Calculations on AlIn7Te2Se3S3 (P3m1) with PBE+D3(BJ) yield an enthalpy of mixing ΔH_mix from the P3m1 end members In8Te2Se3S3 and Al8Te2Se3S3 of 9.503 meV per atom and a highest Γ-point phonon frequency of the simulation cell of 342.7 cm-1.